Computed values

1. the third transition state in the aqueous cleavage of the Hf-O bond of Hf(OH)3-OHf(OH)3 (a cluster model of HfO2) by HF2⁻, 1 further explicit water, etchant at 1 mol/L, a path on which the metal first binds the new group; at this point: H transfer: B3LYP-D4/C-PCM distance between the central Hf and the leaving O 2.190 Å, imaginary-mode frequency ν$_{i}$ (magnitude) 1249 cm^-1
2. transition state of the gas-phase reaction Hf(CH3O)(MeCp)2(CH3) + cyclo[OSiH2OSiH2] → Hf(OSiH2OSiH2OCH3)(MeCp)2(CH3), singlet path, step 2 of 2; second reactant: a molecular model of a siloxane ring of two Si; surface modeled: silica: ωB97X-D3(BJ) d(Hf–O) for the bond broken by the reaction 2.31 Å, Mayer bond order of the Hf–O bond broken in the reaction 0.31, d(Si–O) for the bond broken by the reaction 1.84 Å, Mayer bond order of the Si–O bond broken in the reaction 0.68, d(Hf–O) for the bond formed by the reaction 2.15 Å, MBO of the Hf–O bond that forms in the reaction 0.43
3. the gas-phase reaction HfCl4 + Si(OH)(OSiH3)3 → Hf(OH)Cl3 + SiCl(OSiH3)3, second reactant: a molecular model of a lone silanol; surface modeled: silica: ωB97X-D3(BJ) interatomic distance R(Hf-O) of the newly created bond in the first product 1.89 Å, MBO of the newly formed Hf–O bond in product 1 1.14, Hirshfeld partial charge on the Hf atom of the first product 0.72 e, r(Si–Cl) for the bond formed in the second product 2.06 Å, Si-Cl Mayer BO (bond formed, product 2) 1.12, q(Si) (Hirshfeld, reaction site, second product) 0.57 e
4. first intermediate in the aqueous cleavage of the Hf-O bond of Hf(OH)3-OY(OH)2(H2O) (a cluster model of doped or mixed HfO2) by HF with H3O⁺, 3 further explicit waters, etchant at 1 mol/L, its parts already together, a path on which the metal first binds the new group; at this point: with the bond whole and a new group other than water on the metal: B3LYP-D4/C-PCM distance between the central Hf and the leaving O 2.156 Å, length of the new Hf-F bond 2.023 Å, angle between the newly formed bond and the leaving-group bond 88 degrees
5. the product complex of the gas-phase reaction Hf(CH3O)(MeCp)2(CH3) + HOSiH2OSiH2OH → Hf(OSiH2OSiH2OH)(MeCp)2(CH3) + CH3OH, singlet; second reactant: a molecular model of a pair of neighbouring silanols; surface modeled: silica: ωB97X-D3(BJ) d(Hf–O) for the bond broken by the reaction 3.96 Å, Mayer bond order of the Hf–O bond broken in the reaction 0.04, d(H–O) for the bond broken by the reaction 1.89 Å, Mayer bond order of the H–O bond broken in the reaction 0.07, d(Hf–O) for the bond formed by the reaction 2.01 Å, MBO of the Hf–O bond that forms in the reaction 0.77
6. second transition state for cleavage of the Hf–O bond in the HfO$_{2}$ cluster model Hf(OH)$_{3}$-OHf(OH)$_{3}$ by HF$_{2}$⁻ in water, no further explicit waters, etchant at 1 mol/L, a path on which the metal first binds the new group; at this point: Hf-F forms: B3LYP-D4/C-PCM distance between the central Hf and the leaving O 1.985 Å, imaginary-mode frequency ν$_{i}$ (magnitude) 87 cm^-1, forming Hf–F bond distance 3.007 Å, angle θ between the incipient bond and the bond to the leaving group (LG) 85 degrees
7. second intermediate in the aqueous cleavage of the Hf-O bond of Hf(OH)3-OHf(OH)3 (a cluster model of HfO2) by acetic acid, 3 further explicit waters, etchant at 1 mol/L, a path on which the metal first binds the new group; at this point: with the bond whole and a new group other than water on the metal: B3LYP-D4/C-PCM distance between the central Hf and the leaving O 2.658 Å
8. gaseous HfOBr, name: bromooxohafnium: ωB97X-D3(BJ) d(Hf–O) 1.735 Å, d(Hf–Br) 2.498 Å, θ_Br-Hf-O 113 degrees
9. gaseous Hf(OMe), name: methoxohafnium: ωB97X-D3(BJ) d(Hf–O) 1.874 Å
10. intermediate 2 of the aqueous Hf(OH)$_{2}$F-OHf(OH)$_{3}$ + H$_{3}$PO$_{4}$ reaction (Hf-O bond breaking, cluster model of HfO$_{2}$), 3 further explicit waters, etchant at 1 mol/L, a path on which the metal first binds the new group; at this point: with the bond whole and a new group other than water on the metal: B3LYP-D4/C-PCM distance between the central Hf and the leaving O 2.383 Å
11. third intermediate in the aqueous cleavage of the Hf-O bond of Hf(OH)3-OAl(OH)2(H2O) (a cluster model of doped or mixed HfO2) by H2O2 (keeping its O-O bond), 3 further explicit waters, etchant at 1 mol/L, a path on which the metal first binds the new group; at this point: with the bond whole and a new group other than water on the metal: B3LYP-D4/C-PCM distance between the central Hf and the leaving O 2.217 Å
12. gaseous Hf(OMe)⁺, singlet, cation of: methoxohafnium: ωB97X-D3(BJ) d(Hf–O) 1.794 Å
13. gas-phase conversion of HfI$_{4}$ to Hf(CH$_{3}$O)I$_{3}$ via protonolysis by CH$_{3}$OH with release of HI: ωB97X-D3(BJ) interatomic distance R(Hf-O) of the newly created bond in the first product 1.87 Å, MBO of the newly formed Hf–O bond in product 1 1.21, Hirshfeld partial charge on the Hf atom of the first product 0.52 e, r(H–I) for the bond formed in the second product 1.61 Å, H-I Mayer BO (bond formed, product 2) 0.99
14. second transition state in the aqueous cleavage of the Hf-O bond of HfF3-OSi(OH)3 (a cluster model of a silicate of Hf) by HCl, 3 further explicit waters, etchant at 1 mol/L, its parts already together, a path on which the metal first binds the new group; at this point: Hf-O breaks: B3LYP-D4/C-PCM distance between the central Hf and the leaving O 2.892 Å, imaginary-mode frequency ν$_{i}$ (magnitude) 90 cm^-1
15. third transition state in the aqueous cleavage of the Hf-O bond of HfF3-OSi(OH)3 (a cluster model of a silicate of Hf) by H2O2 (keeping its O-O bond), 3 further explicit waters, etchant at 1 mol/L, a path on which the metal first binds the new group; at this point: Hf-O breaks: B3LYP-D4/C-PCM distance between the central Hf and the leaving O 3.254 Å, imaginary-mode frequency ν$_{i}$ (magnitude) 48 cm^-1
16. fourth intermediate in the aqueous cleavage of the Hf-O bond of Hf(OH)3-OHf(OH)3 (a cluster model of HfO2) by H2O2 (keeping its O-O bond), 3 further explicit waters, etchant at 1 mol/L, a path on which the metal first binds the new group; at this point: with the bond whole and a new group other than water on the metal: B3LYP-D4/C-PCM distance between the central Hf and the leaving O 2.524 Å
17. gas-phase reaction HfI4 + SiF(OH)(OSiH3)2 → Hf(OSiF(OSiH3)2)I3 + HI, second reactant: a molecular model of a silanol beside a fluoride; surface modeled: silica: ωB97X-D3(BJ) interatomic distance R(Hf-O) of the newly created bond in the first product 1.90 Å, MBO of the newly formed Hf–O bond in product 1 1.10, Hirshfeld partial charge on the Hf atom of the first product 0.54 e, r(H–I) for the bond formed in the second product 1.61 Å, H-I Mayer BO (bond formed, product 2) 0.99
18. transition state in the aqueous cleavage of the Hf-O bond of Hf(OH)3-OHf(OH)3 (a cluster model of HfO2) by OH⁻, 4 further explicit waters, etchant at 1 mol/L, hydrolysis; at this point: Hf-O breaks: B3LYP-D4/C-PCM distance between the central Hf and the leaving O 3.124 Å, imaginary-mode frequency ν$_{i}$ (magnitude) 102 cm^-1
19. transition state of the gas-phase reaction Hf(CH3O)3Cp + Si(OH)(CH3)(OSiH3)2 → Hf(OSi(CH3)(OSiH3)2)(CH3O)2Cp + CH3OH, singlet path; second reactant: a molecular model of a silanol beside a methyl; surface modeled: a low-k organosilicate: ωB97X-D3(BJ) breaking Hf–O bond length 2.15 Å, MBO of the breaking Hf–O bond 0.62, breaking H–O bond length 1.15 Å, MBO of the breaking H–O bond 0.51, forming Hf–O bond length 2.23 Å, BO_Mayer(Hf–O) of the forming bond 0.51
20. post-reaction complex for the gas-phase silyl transfer Hf(CH$_{3}$O)$_{4}$ + Si$_{2}$H$_{6}$ → Hf(CH$_{3}$O)$_{3}$(SiH$_{3}$) + SiH$_{3}$OCH$_{3}$, 2S+1 = 1: ωB97X-D3(BJ) d(Hf–O) for the bond broken by the reaction 2.21 Å, Mayer bond order of the Hf–O bond broken in the reaction 0.36, length of the silicon–silicon bond that breaks during the reaction 4.67 Å, Mayer BO for the Si-Si bond that undergoes cleavage 0.00, d(Hf–Si) for the bond formed by the reaction 2.73 Å, MBO of the Hf–Si bond that forms in the reaction 0.89
21. gaseous HfOF⁺, singlet, cation of: fluorooxohafnium: ωB97X-D3(BJ) d(Hf–O) 1.703 Å, d(Hf–F) 1.867 Å, θ_F-Hf-O 107 degrees
22. the intermediate in the aqueous cleavage of the Hf-O bond of Hf(OH)3-OHf(OH)3 (a cluster model of HfO2) by HF, 3 further explicit waters, etchant at 1 mol/L, a path on which the metal first binds the new group; at this point: with the bond whole and a new group other than water on the metal: B3LYP-D4/C-PCM distance between the central Hf and the leaving O 2.194 Å, length of the new Hf-F bond 2.024 Å, angle between the newly formed bond and the leaving-group bond 84 degrees
23. gaseous HfOI, name: iodooxohafnium: ωB97X-D3(BJ) d(Hf–O) 1.734 Å, d(Hf–I) 2.680 Å, θ_I-Hf-O 113 degrees